| formula | symmetry | system | theory | result |
|---|---|---|---|---|
| KCu2VS4 | Ama2 | (010) surface, ending in S over K, from the bulk band edges | HSE06 | ionization energy 5.03 eV |
| Y₄.₅In₁.₅WO₁₂ | R3̄ | randomly mixed alloy | r2SCAN | volume 13.3 Å³/atom |